Calculations on cubic CoAl (Pm-3m) (fully relaxed (123)[-1-11] shear deformation) with r²SCAN yield a strain normal to the plane (at 1.4% shear strain) of 0.1 %, a strain normal to the plane (at 3.5% shear strain) of 0.4 %, a strain normal to the plane (at 7% shear strain) of 1.0 %, a strain normal to the plane (at 10.5% shear strain) of 1.7 %, a strain normal to the plane (at 14% shear strain) of 2.5 % and a strain normal to the plane (at 17.5% shear strain) of 3.2 %.
With r²SCAN, we obtain for tetragonal TiAl (P4/mmm) (L1₀, (001)[110] shear, other stresses relaxed) (remark: run without spin, though a magnetic state lies lower at the highest stress; past the first instability in r2SCAN) a strain normal to the plane (at 21% shear strain) of 6.2 %, a strain normal to the plane (at 24.5% shear strain) of 8.1 % and a strain normal to the plane (at 28% shear strain) of 9.8 %.
With r²SCAN, we obtain for GaSb (F-43m) (under a constant hydrostatic tension of 2 GPa, in shear on (111) along [11-2], other stresses relaxed, stress and strain counted from the hydrostatic state) a strain normal to the plane (at 21% shear strain) of 0.4 %, a strain normal to the plane (at 24.5% shear strain) of 0.3 %, a strain normal to the plane (at 28% shear strain) of 0.1 %, a strain normal to the plane (at 31.5% shear strain) of -0.2 %, a strain normal to the plane (at 35% shear strain) of -0.5 % and a strain normal to the plane (at 38.5% shear strain) of -1.0 %.
With r2SCAN+rVV10, we obtain for SnS2 (P-3m1) (1T polytype, in shear on (0001) along [1-100], other stresses relaxed) (remark: the indices depend on the axes' setting, which may be turned 180° about c from the usual one) a strain normal to the plane (at 8.6% shear strain) of 1.2 %, a strain normal to the plane (at 9.2% shear strain) of 1.3 %, a strain normal to the plane (at 10.5% shear strain) of 1.5 % and a strain normal to the plane (at 14% shear strain) of 2.1 %.
With r²SCAN, we obtain for TiN (Fm-3m) (in shear on (111) along [11-2], other stresses relaxed) a strain normal to the plane (at 1.4% shear strain) of 0.0 %, a strain normal to the plane (at 3.5% shear strain) of 0.1 %, a strain normal to the plane (at 7% shear strain) of 0.5 %, a strain normal to the plane (at 10.5% shear strain) of 1.1 % and a strain normal to the plane (at 14% shear strain) of 1.8 %.